Ta2RuN3 (P-6) by PET-OMat-S (machine-learned potential) -> formation energy -0.41 eV/atom
LiAsO2 (P4mm) by MACE-MPA-0+D3(BJ) (machine-learned potential) (remark: doubtful: it relaxed to a cell whose proportions differ from the given one's by over 8%) -> formation energy -1.53 eV/atom
SiO<sub>2</sub> (P6<sub>2</sub>22, no. 180) by MS2 (remark: doubtful: it includes the strain energy of another functional's geometry) -> formation energy -2.68 eV/atom [observed: SiO2 (phase not stated): formation enthalpy -910.9 kJ/mol (298.15 K, solid)]
AlSb<sub>2</sub>BiTe<sub>5</sub> (P3m1, no. 156) by rev-vdW-DF2 -> formation energy -0.14 eV/atom
Ba<sub>2</sub>BiTaO<sub>6</sub> (Amm2, no. 38) by PBE (remark: doubtful: it includes the strain energy of another functional's geometry) -> formation energy -2.40 eV/atom
LaRu<sub>3</sub>Pb<sub>2</sub> (P6/mmm, no. 191) by PBE (remark: doubtful: it includes the strain energy of another functional's geometry) -> formation energy 0.23 eV/atom
ordered ZnS<sub>0.2</sub>Te<sub>0.8</sub> (R3m, no. 160) by vdW-DF-C09 (remark: doubtful: it includes the strain energy of another functional's geometry) -> formation energy -0.31 eV/atom
Sr<sub>2</sub>AlNbO<sub>6</sub> (P4/mmm, no. 123) by WC (remark: doubtful: it includes the strain energy of another functional's geometry) -> formation energy -3.05 eV/atom
SbBP<sub>2</sub> (P-3m1, no. 164) by PBE+D2 (remark: doubtful: it includes the strain energy of another functional's geometry) -> formation energy 0.08 eV/atom
BaAl2HfO6 (P4/mmm) by PBE -> formation energy -2.81 eV/atom
Cd2Zn2S3Se (P3m1) by r2SCAN (remark: doubtful: it includes the strain energy of another functional's geometry) -> formation energy -0.83 eV/atom
Co<sub>3</sub>PdSi<sub>4</sub> (R3, no. 146) by PET-OMat-S (machine-learned potential) -> formation energy -0.50 eV/atom
TiNiGeSi (Pm, no. 6) by optB88-vdW (remark: doubtful: it includes the strain energy of another functional's geometry) -> formation energy -0.33 eV/atom
Ti3V3C2N4 (C2/m) by PBE -> formation energy -1.17 eV/atom
Y<sub>3</sub>FeGa<sub>10</sub> (Pmmm, no. 47) by PBE -> formation energy -0.45 eV/atom
cubic HfO<sub>2</sub> by rSCAN -> formation energy -3.75 eV/atom [observed: HfO2 (phase not stated): formation enthalpy -1113.5 kJ/mol, or -3.8469 eV/atom (298 K)]